Task: estimate the DFT-r2SCAN result for AgInS2 (Fd-3m, #227).
Answer: formation energy -0.53 eV per atom